{"formula": "LaNiGe", "sg": "P4/nmm", "xc": "DFT (r2SCAN)", "DOS near EF (about ±0.2 eV) [states/eV per atom]": 0.759}
{"formula": "CuTa5", "sg": "C2/m", "case": "(110)-oriented surface, 6.4 Å film", "xc": "DFT (r2SCAN)", "DOS near EF (about ±0.2 eV) [states/eV per atom]": 0.942}
{"formula": "PdTi4", "sg": "I4/mmm", "case": "(101)-oriented surface, 9.1 Å film", "xc": "r2SCAN+SOC", "DOS near EF (about ±0.2 eV) [states/eV per atom]": 1.276}
{"formula": "Ga2HfTi2", "sg": "P4/mbm", "case": "(100)-oriented surface, 10.8 Å film", "xc": "HISS", "DOS near EF (about ±0.2 eV) [states/eV per atom]": 0.723}
{"formula": "Ga2Ni5Si", "sg": "I4/mmm", "case": "(100)-oriented surface, 9.1 Å film", "xc": "DFT (r2SCAN)", "DOS near EF (about ±0.2 eV) [states/eV per atom]": 0.722}
{"formula": "BaAu2GaGe", "sg": "P4/nmm", "case": "(100) surface, 6.9 Å film", "xc": "HSE12s+SOC", "DOS near EF (about ±0.2 eV) [states/eV per atom]": 0.530}
{"formula": "Fe3Pt2", "sg": "I4/mmm", "case": "(001) surface, 9.2 Å film", "xc": "TM", "DOS near EF (about ±0.2 eV) [states/eV per atom]": 1.095, "spin polarization near the Fermi level [%]": -67.97, "largest atomic spin magnetic moment [μ_B]": 3.105}
{"formula": "TmAuSn", "sg": "F-43m", "xc": "LDA+U", "DOS near EF (about ±0.2 eV) [states/eV per atom]": 3.005, "mean Fermi velocity ⟨vF⟩ [10⁵ m/s]": 0.754, "spin polarization near the Fermi level [%]": -87.88, "largest atomic spin magnetic moment [μ_B]": 1.500}
{"formula": "GeSiZr4", "sg": "P4/mcc", "case": "(101)-oriented surface, 4.1 Å film", "xc": "hybrid DFT (HSE06)", "DOS near EF (about ±0.2 eV) [states/eV per atom]": 0.672}
{"formula": "WMo2CrN4", "sg": "P-6m2", "xc": "BEEF-vdW", "DOS near EF (about ±0.2 eV) [states/eV per atom]": 0.523}
{"formula": "L12 Pd3V", "case": "(111)-oriented surface, 11.1 Å film", "xc": "DFT (LDA)", "DOS near EF (about ±0.2 eV) [states/eV per atom]": 1.181, "spin polarization near the Fermi level [%]": 60.82, "largest atomic spin magnetic moment [μ_B]": 1.705}
{"formula": "CoCu2Ni2", "sg": "P-3m1", "xc": "vdW-DF-cx", "DOS near EF (about ±0.2 eV) [states/eV per atom]": 0.967, "spin polarization near the Fermi level [%]": -63.89, "largest atomic spin magnetic moment [μ_B]": 1.656}
{"formula": "Pd2Sc3Zn", "case": "(110) thin film, about 9 Å thick, with Cu for the outermost Pd", "xc": "DFT (r2SCAN)", "DOS near EF (about ±0.2 eV) [states/eV per atom]": 0.876}
{"formula": "Fe2Si", "sg": "P-62m", "xc": "r2SCAN+rVV10", "DOS near EF (about ±0.2 eV) [states/eV per atom]": 0.393, "spin polarization near the Fermi level [%]": -66.46, "largest atomic spin magnetic moment [μ_B]": 2.580}
{"formula": "Al4NiSc2Si2", "case": "(001) thin film, about 9 Å thick (on the ordered crystal's own axes), with Mg for the outermost Sc", "xc": "optB88-vdW", "remark": "doubtful", "DOS near EF (about ±0.2 eV) [states/eV per atom]": 0.268}
{"formula": "Ca5Pd4Rh", "sg": "P4/mmm", "case": "(101)-oriented surface, 10.3 Å film", "xc": "rev-vdW-DF2", "DOS near EF (about ±0.2 eV) [states/eV per atom]": 0.423}
{"formula": "Mo3Nb2Ta", "sg": "Cmm2", "xc": "DFT (PBEsol)", "DOS near EF (about ±0.2 eV) [states/eV per atom]": 0.661, "G_VRH [GPa]": 80.09, "modulus of elasticity (Hill average) [GPa]": 215.5, "polycrystalline Poisson's ratio ν (Hill average)": 0.345, "isotropic aggregate VP [km s⁻¹]": 5.531, "aggregate shear-wave velocity VS [km s⁻¹]": 2.687}
{"formula": "CuNi2", "sg": "C2/c", "case": "(001)-oriented surface, 6.1 Å film", "xc": "r2SCAN+rVV10", "DOS near EF (about ±0.2 eV) [states/eV per atom]": 1.032, "spin polarization near the Fermi level [%]": -66.36, "largest atomic spin magnetic moment [μ_B]": 0.822}
{"formula": "TiCu2Al", "sg": "Fm-3m", "case": "(110) surface, 6.3 Å film", "xc": "hybrid DFT (HSE06)", "DOS near EF (about ±0.2 eV) [states/eV per atom]": 0.568}
{"formula": "AsIn2Pd3", "sg": "Cmc2_1", "case": "(100)-oriented surface, 5.8 Å film", "xc": "hybrid DFT (HSE06)", "remark": "doubtful: the cells may differ in a second way, such as a distortion that only some of them made, so their differences needn't come from the stated change", "DOS near EF (about ±0.2 eV) [states/eV per atom]": 0.362}
{"formula": "EuHg3", "sg": "P63/mmc", "xc": "DFT (r2SCAN)", "remark": "not the ground state", "DOS near EF (about ±0.2 eV) [states/eV per atom]": 0.640, "spin polarization near the Fermi level [%]": 24.30, "G_VRH [GPa]": 10.42, "modulus of elasticity (Hill average) [GPa]": 28.89, "elastic tensor component C11 [GPa]": 51.79, "elastic tensor component C12 [GPa]": 38.42}
{"formula": "B2CY", "sg": "Pbam", "case": "(100)-oriented surface, 6.7 Å film", "xc": "DFT (r2SCAN)", "DOS near EF (about ±0.2 eV) [states/eV per atom]": 0.150}
{"formula": "NNi6Pd2", "sg": "Fm-3m", "case": "(111)-oriented surface, 4.2 Å film", "xc": "DFT (r2SCAN)", "remark": "doubtful", "DOS near EF (about ±0.2 eV) [states/eV per atom]": 1.342}
{"formula": "As2Ta", "sg": "I4/mmm", "case": "(101)-oriented surface, 9.5 Å film", "xc": "r2SCAN+SOC", "remark": "doubtful", "DOS near EF (about ±0.2 eV) [states/eV per atom]": 0.395}